Computed values

r²SCAN gives W2CrMoO12 (Imm2) a volumetric mass density of 5.300 g/cm³, a mean nearest-neighbour distance of 1.767 Å, a unit-cell parameter a of 7.346 Å, a b of 7.369 Å, a length of lattice vector c of 8.191 Å and an average bond length from Mo to its 5 closest atoms of 1.854 Å.

PBE predicts that SnBiSbTe4 (P2) has a volumetric mass density of 6.334 g/cm³, a mean nearest-neighbour distance of 2.969 Å, a unit-cell parameter a of 7.612 Å, a b of 9.188 Å, a length of lattice vector c of 7.627 Å and an angle between the a and c axes of the conventional cell of 109.4 °.

PBE+D3(BJ) predicts that monoclinic ordered Al0.5Ga1.5CO (#6) has a volumetric mass density of 4.933 g/cm³, a mean nearest-neighbour distance of 1.927 Å, a unit-cell parameter a of 5.601 Å, a b of 3.263 Å, a length of lattice vector c of 5.736 Å and an angle between the a and c axes of the conventional cell of 110.3 °.

PBEsol predicts that ZrSiO4 (P2) has a volumetric mass density of 3.238 g/cm³, a mean nearest-neighbour distance of 1.717 Å, a unit-cell parameter a of 5.881 Å, a b of 5.593 Å, a length of lattice vector c of 8.730 Å and an angle between the a and c axes of the conventional cell of 100.9 °. As measured, ZrSiO4 (zircon, I41/amd) has a density of 4670 kg/m³.

PBE predicts that monoclinic ReWMoO9 (#10) has a volumetric mass density of 5.550 g/cm³, a mean nearest-neighbour distance of 1.900 Å, a unit-cell parameter a of 7.420 Å, a b of 3.814 Å, a length of lattice vector c of 7.430 Å and an angle between the a and c axes of the conventional cell of 119.8 °.

LDA gives monoclinic ordered TaWMoAs2.5P0.5 (#8) a volumetric mass density of 11.61 g/cm³, a mean nearest-neighbour distance of 2.514 Å, a unit-cell parameter a of 6.606 Å, a b of 6.653 Å, a length of lattice vector c of 8.790 Å and an angle between the a and c axes of the conventional cell of 100.8 °.

LDA gives trigonal CdMg5Se6 (#156) a volumetric mass density of 3.824 g/cm³, a mean nearest-neighbour distance of 2.549 Å, a unit-cell parameter a of 4.186 Å, a length of lattice vector c of 20.25 Å and an average bond length from Mg to its 4 closest atoms of 2.546 Å.

LDA gives cubic ordered In0.75Ga0.25Sb (#215) a volumetric mass density of 5.810 g/cm³, a mean nearest-neighbour distance of 2.706 Å, a unit-cell parameter a of 6.362 Å, an average bond length from In to its 4 closest atoms of 2.789 Å and an average bond length from Ga to its 4 closest atoms of 2.657 Å.

PBEsol gives cubic ordered Al0.25Ga0.75P (#215) a volumetric mass density of 3.702 g/cm³, a mean nearest-neighbour distance of 2.358 Å, a unit-cell parameter a of 5.446 Å, an average bond length from Al to its 4 closest atoms of 2.361 Å and an average bond length from Ga to its 4 closest atoms of 2.357 Å.

PBE predicts that tetragonal LaLu3O4Cl4 (#107) (remark: doubtful) has a volumetric mass density of 6.191 g/cm³, a unit-cell parameter a of 5.427 Å, a length of lattice vector c of 15.84 Å and an average bond length from La to its 4 closest atoms of 2.380 Å.

PBE predicts that monoclinic ordered Sn0.25Ge0.25Si0.5O2 (#5) has a volumetric mass density of 3.150 g/cm³, a mean nearest-neighbour distance of 1.684 Å, a unit-cell parameter a of 5.083 Å, a b of 15.72 Å, a length of lattice vector c of 5.489 Å and an angle between the a and c axes of the conventional cell of 115.5 °.

PBE predicts that monoclinic In2Ga4AlAuSb8 (#8) has a volumetric mass density of 5.603 g/cm³, a mean nearest-neighbour distance of 2.712 Å, a unit-cell parameter a of 15.39 Å, a b of 8.958 Å, a length of lattice vector c of 8.975 Å and an angle between the a and c axes of the conventional cell of 125.2 °.

PBEsol gives hexagonal stannic oxide (SnO2) (#194) a volumetric mass density of 2.893 g/cm³, a mean nearest-neighbour distance of 1.915 Å, a unit-cell parameter a of 6.255 Å, a length of lattice vector c of 10.21 Å and an average bond length from Sn to its 4 closest atoms of 1.915 Å. In experiments on SnO2 (P42/mnm), the density is 6.99 g/cm³.

PBEsol predicts that orthorhombic In2BN3 (#36) has a volumetric mass density of 6.929 g/cm³, a mean nearest-neighbour distance of 1.777 Å, a unit-cell parameter a of 9.710 Å, a b of 5.576 Å, a length of lattice vector c of 5.001 Å and an average bond length from In to its 4 closest atoms of 2.162 Å.

PBEsol gives Hf2ZrC3 (P2/m) a volumetric mass density of 10.82 g/cm³, a mean nearest-neighbour distance of 2.309 Å, a unit-cell parameter a of 5.668 Å, a b of 3.272 Å, a length of lattice vector c of 8.013 Å and an angle between the a and c axes of the conventional cell of 90.02 °.

PBE gives cubic Ca3MgF8 (#221) a volumetric mass density of 3.140 g/cm³, a mean nearest-neighbour distance of 2.280 Å, a unit-cell parameter a of 5.393 Å, an average bond length from Ca to its 8 closest atoms of 2.364 Å and an average bond length from Mg to its 8 closest atoms of 2.252 Å.

PBEsol gives Mg3CdO4 (P3m1) a volumetric mass density of 4.002 g/cm³, a mean nearest-neighbour distance of 1.995 Å, a unit-cell parameter a of 3.336 Å, a length of lattice vector c of 10.73 Å, an average bond length from Cd to its 4 closest atoms of 2.165 Å and an average bond length from Mg to its 4 closest atoms of 1.995 Å.

PBE gives La4As3N (Pm-3m) a volumetric mass density of 6.033 g/cm³, a mean nearest-neighbour distance of 3.012 Å, a unit-cell parameter a of 6.024 Å, an average bond length from N to its 6 closest atoms of 3.012 Å and an average bond length from As to its 6 closest atoms of 3.012 Å.

PBEsol predicts that tetragonal ordered TiTa0.5Nb0.5Co6 (#139) has a volumetric mass density of 9.956 g/cm³, a mean nearest-neighbour distance of 2.496 Å, a unit-cell parameter a of 5.030 Å, a length of lattice vector c of 14.20 Å, an average bond length from Nb to its 12 closest atoms of 2.527 Å and an average bond length from Ta to its 12 closest atoms of 2.528 Å.

PBEsol predicts that monoclinic magnesium hafnate (MgHfO3) (#12) has a volumetric mass density of 6.746 g/cm³, a mean nearest-neighbour distance of 1.961 Å, a unit-cell parameter a of 12.91 Å, a b of 3.214 Å, a length of lattice vector c of 6.167 Å and an angle between the a and c axes of the conventional cell of 105.3 °.

PBEsol predicts that tetragonal ordered Mg0.5Zn0.5O (#123) has a volumetric mass density of 5.283 g/cm³, a mean nearest-neighbour distance of 2.119 Å, an average bond length from Zn to its 6 closest atoms of 2.122 Å and an average bond length from Mg to its 6 closest atoms of 2.122 Å.

PBEsol gives KNbO3 (Pm-3m) a volumetric mass density of 4.722 g/cm³, a mean nearest-neighbour distance of 2.158 Å, a unit-cell parameter a of 3.985 Å and an average bond length from K to its 8 closest atoms of 2.818 Å. Measurements on it find a density of 4.634 g/cm³ (cubic perovskite, calculated from crystal structure) and a = 4.02 Å (E2_1 (perovskite type)).

PBE gives rhombohedral ScInO3 (#161) a volumetric mass density of 5.488 g/cm³, a mean nearest-neighbour distance of 2.091 Å, a unit-cell parameter a of 5.459 Å, a length of lattice vector c of 14.62 Å, an average bond length from In to its 6 closest atoms of 2.224 Å and an average bond length from Sc to its 6 closest atoms of 2.148 Å.

r²SCAN predicts that tetragonal ordered K0.75Na0.25InTe2 (#89) has a volumetric mass density of 4.893 g/cm³, a mean nearest-neighbour distance of 3.036 Å, a unit-cell parameter a of 8.644 Å, a length of lattice vector c of 7.360 Å, an average bond length from K to its 10 closest atoms of 3.689 Å and an average bond length from Na to its 10 closest atoms of 3.650 Å.